crystal	symmetry	theory	electron mean free path λ at 300 K (r2SCAN) [nm]
ZrNbC2	R-3m	phonons alone in r2SCAN, at 300 K	5.1
Ga1 Pd1 Zr4	I422, no. 97	phonons alone in r2SCAN, at 300 K	2.0
Na3Hg4Tl2	Cccm	phonons alone in r2SCAN, at 300 K	8.0
C1 Ga1 V3	Cmcm, no. 63	phonons alone in r2SCAN, at 300 K	2.7